Simulation summary

At the r²SCAN level, a Ga dangling bond (backed by three N) near the interface of SiO2 on the polar faces of GaN (0.7 Å into the GaN from interface 1, the Ga face, (0001), of GaN against SiO2, total charge 0, reaction: among the atoms of Ga-H + HF, a step that breaks Ga-H and F-H and forms Ga-F, Ga-H and H-H) (remark: one path at one site in one model; a more direct path may be much lower; an end point may not be fully relaxed; r2SCAN's zero-point terms may not suit the hybrids; not checked against measurements) shows a transition state (TS) energy with the non-interacting neutral passivated defect and HF gas molecule as the reference of -0.60 eV.